First-principles data

Compound & System & Theory & Remark & Result \\
\hline
(001) facet of monoclinic-phase HfO$_2$, fluorinated to 7.6 bridging F per nm² & O atom (bonded to C) of intact adsorbed CO2, surface coverage 0.95 nm⁻² & HSE06 ΔSCF on r2SCAN+rVV10 geometries & its lab check passed, but had no case like this; one of several forms of this termination; the surface is metastable, as it has a lower form; less sure, as electrons probably drifted into a level that the hole pulls down & E$_B$(O 1s) (adsorbate-free surface E$_{vac}$ = 0, calibrated to one experimental line) 541.10 eV; O 1s core-level shift with respect to the substrate line 4.62 eV \\
α-cristobalite SiO$_2$(101) slab with single (Q3) silanols at a coverage of 4.9 nm⁻² & surface O atom (bonded to Si, and to Si of the adsorbate; 0.3 Å below the adsorbate-free surface's top heavy atom) beside the adsorbed product of the step O-SiHMe(OEt)* + O3 → O-SiH(OEt)(OOOMe)* (earlier: SiHMe(OEt)2 binds at O-H and loses OEt as EtOH), surface coverage 0.61 nm⁻² & r2SCAN ΔSCF on r2SCAN+rVV10 geometries & its lab check passed, but had no case like this; the product may have lower forms & E$_B$(O 1s) (adsorbate-free surface E$_{vac}$ = 0, calibrated to one experimental line) 538.01 eV; O 1s core-level shift with respect to the substrate line 0.04 eV; initial-state O 1s chemical shift referenced to the substrate signal 0.02 eV; core-hole screening contribution to the O 1s BE shift relative to the substrate signal 0.02 eV \\